Simulation summary

compound & system & functional & remark & result \\
\hline
(101) face of alpha-cristobalite SiO$_2$ carrying 4.9 hydroxyls per square nanometre as single silanols & C atom (bonded to 3 H and In; one of 2 alike) of intact adsorbed InMe2Cl, adsorbate coverage of 0.61 per nm² & r2SCAN+rVV10 & - & C-H bond distance 1.09 Å; C-In bond distance 2.14 Å; height relative to the topmost heavy atom of the surface before adsorption 2.9 Å \\
bare β-Ga2O3(010) & C atom (in C4H12N2Si; bonded to 3 H and N; C-N 1.50 Å) of reacted SiH(NMe2)3 (split into C4H12N2Si (on Ga and O), H (on Ga) and C2H6N (on Ga)), coverage 0.73 per nm² & r2SCAN+rVV10 & the surface is metastable, as it has a lower form; other products may be lower & C-H bond distance 1.09 Å; height relative to the topmost heavy atom of the surface before adsorption 2.2 Å \\
bare TiO$_2$ anatase (101) surface & C atom (bonded to 2 H, O and C) of intact adsorbed EtOH, adsorbate coverage of 0.86 per nm² & r2SCAN+rVV10 & - & C-H bond distance 1.09 Å; C-O bond distance 1.45 Å; bonded C–C distance 1.51 Å; height relative to the topmost heavy atom of the surface before adsorption 2.2 Å \\
α-Al$_2$O$_3$(0001) with mixed termination after chlorination, 5.1 terminal Cl and 5.1 bridging OH per square nanometre & C atom (in C2H5Zn; bonded to 2 H, C and Zn) of the adsorbed product of the step O-H* + ZnEt2 → O-ZnEt* + C2H6, adsorbate coverage of 0.73 per nm² & r2SCAN+rVV10 & the product may have lower forms & C-H bond distance 1.09 Å; bonded C–C distance 1.52 Å; C-Zn bond distance 1.94 Å; height relative to the topmost heavy atom of the surface before adsorption 0.9 Å \\
clean monoclinic HfO$_2$(001) surface & C atom (bonded to 3 H and In; one of 2 alike) of intact adsorbed InMe3, adsorbate coverage of 0.95 per nm² & r2SCAN+rVV10 & the surface is metastable, as it has a lower form & C-H bond distance 1.09 Å; C-In bond distance 2.15 Å; height relative to the topmost heavy atom of the surface before adsorption 2.8 Å \\